First-principles data

Compound  Space group  Case  Method  Result
LaTi2AlO6  Cm  on the lattice of LaTi2SbO6  GGA-PBEsol  mean distance to the nearest neighbour 1.957 Å; mean distance from the Al site to its 2 nearest neighbours 1.913 Å
ZrSn2HfO8 (zirconium tin hafnium oxide)  I-4  fixed ZrSn2GeO8 cell  GGA-PBE  mean distance to the nearest neighbour 2.011 Å; mean distance from the Hf site to its 4 nearest neighbours 2.104 Å
MnP (manganese phosphide)  Pnma  fixed MnAs cell  GGA-PBEsol  mean distance to the nearest neighbour 2.305 Å; mean distance from the P site to its 8 nearest neighbours 2.538 Å
Ta3NbV2N6 (tantalum niobium vanadium nitride)  P321  +1.6% biaxial strain in (0001), no Poisson relaxation  GGA-PBEsol  mean distance to the nearest neighbour 2.068 Å; shortest distance from V to its first shell of neighbours 2.118 Å; longest distance from V to its first shell of neighbours 2.130 Å
WVS3Se  P3m1  +1.6% biaxial strain in (0001), no Poisson relaxation  PBE+D3(BJ)  mean distance to the nearest neighbour 2.406 Å; shortest distance from W to its first shell of neighbours 2.423 Å; longest distance from W to its first shell of neighbours 2.424 Å
Pd-Hg-Zn compound PdHg2Zn  Pmm2  +3% biaxial strain in (001), no Poisson relaxation  GGA-PBEsol  mean distance to the nearest neighbour 2.799 Å; shortest distance from Hg to its first shell of neighbours 2.832 Å; longest distance from Hg to its first shell of neighbours 3.178 Å
zinc-blende ZnS  F-43m  +1% uniaxial strain along [110], other dimensions held  GGA-PBE  mean distance to the nearest neighbour 2.363 Å; shortest distance from S to its first shell of neighbours 2.363 Å; longest distance from S to its first shell of neighbours 2.368 Å
Zr2N (zirconium nitride)  P42/mnm  +3.6% [001] uniaxial strain, lateral dimensions fixed  r²SCAN  mean distance to the nearest neighbour 2.267 Å; shortest distance from N to its first shell of neighbours 2.267 Å; longest distance from N to its first shell of neighbours 2.317 Å
AgCu3O2 (silver copper oxide)  Cmce  +2% [100] uniaxial strain, lateral dimensions fixed  GGA-PBEsol  mean distance to the nearest neighbour 1.883 Å; shortest distance from Cu to its first shell of neighbours 1.824 Å; longest distance from Cu to its first shell of neighbours 1.824 Å
Ge2Au2Te5  P-3m1  on the lattice of Ge2Ga2Te5  rev-vdW-DF2  mean distance to the nearest neighbour 2.949 Å; mean distance from the Au site to its 6 nearest neighbours 2.928 Å
TaPI  P-6m2  applied [11-20]–[1-100] shear of +4.5%  r2SCAN+D3(BJ)  mean distance to the nearest neighbour 2.607 Å; shortest distance from Ta to its first shell of neighbours 2.415 Å; longest distance from Ta to its first shell of neighbours 2.832 Å
Ba2Ti2Co2As4O  I4/mmm  +2.4% biaxial strain in (001), no Poisson relaxation  GGA-PBE  mean distance to the nearest neighbour 2.549 Å; shortest distance from Ti to its first shell of neighbours 2.068 Å; longest distance from Ti to its first shell of neighbours 2.068 Å
YS  Fm-3m  on the lattice of ScS  GGA-PBEsol  mean distance to the nearest neighbour 2.573 Å; mean distance from the Y site to its 6 nearest neighbours 2.573 Å
NaBaCeAsO6  F-43m  -4.5% biaxial strain in (001), no Poisson relaxation  GGA-PBEsol  mean distance to the nearest neighbour 2.023 Å; shortest distance from Ba to its first shell of neighbours 2.751 Å; longest distance from Ba to its first shell of neighbours 2.815 Å
SnSi3 (tin silicide)  P-4m2  applied [001]–[100] shear of +3.6%  GGA-PBEsol  mean distance to the nearest neighbour 2.419 Å; shortest distance from Si to its first shell of neighbours 2.373 Å; longest distance from Si to its first shell of neighbours 2.573 Å
Sc2GaN3 (scandium gallium nitride)  P-3m1  fixed Sc2InN3 cell  GGA-PBEsol  mean distance to the nearest neighbour 2.253 Å; mean distance from the Ga site to its 6 nearest neighbours 2.230 Å
PbSi5C6  P3m1  -3.6% biaxial strain in (0001), no Poisson relaxation  GGA-PBE  mean distance to the nearest neighbour 1.888 Å; shortest distance from Pb to its first shell of neighbours 2.117 Å; longest distance from Pb to its first shell of neighbours 2.275 Å
TiV3Co4Si4 (titanium vanadium cobalt silicide)  Pm  +1.6% [100] uniaxial strain, lateral dimensions fixed  GGA-PBEsol  mean distance to the nearest neighbour 2.330 Å; shortest distance from Si to its first shell of neighbours 2.224 Å; longest distance from Si to its first shell of neighbours 2.592 Å
MoSTe  -  freestanding sheet, under an in-plane biaxial strain of +1.5%  GGA-PBEsol  mean distance to the nearest neighbour 2.515 Å; height between the outermost atoms 3.329 Å; shortest distance from Mo to its first shell of neighbours 2.424 Å; longest distance from Mo to its first shell of neighbours 2.697 Å
CdCl2  Pnnm  on the lattice of CaCl2  GGA-PBEsol  mean distance to the nearest neighbour 2.671 Å; mean distance from the Cd site to its 6 nearest neighbours 2.701 Å
WMo3C4  Imm2  +1.5% shear strain between [001] and [010]  GGA-PBEsol  mean distance to the nearest neighbour 2.168 Å; shortest distance from C to its first shell of neighbours 2.162 Å; longest distance from C to its first shell of neighbours 2.208 Å
VMoO5 (vanadium molybdenum oxide)  -  freestanding sheet, +2% in-plane uniaxial strain perpendicular to the shortest lattice vector, other dimensions fixed  GGA-PBEsol  mean distance to the nearest neighbour 1.715 Å; height between the outermost atoms 6.199 Å; shortest distance from Mo to its first shell of neighbours 1.775 Å; longest distance from Mo to its first shell of neighbours 1.776 Å
Mo-Fe-Sn compound MoFeSn  P63/mmc  -3% biaxial strain in (0001), no Poisson relaxation  GGA-PBEsol  mean distance to the nearest neighbour 2.553 Å; shortest distance from Mo to its first shell of neighbours 2.659 Å; longest distance from Mo to its first shell of neighbours 2.831 Å
AlBN2  P3m1  -3.6% biaxial strain in (0001), no Poisson relaxation  GGA-PBEsol  mean distance to the nearest neighbour 1.612 Å; shortest distance from Al to its first shell of neighbours 1.764 Å; longest distance from Al to its first shell of neighbours 1.867 Å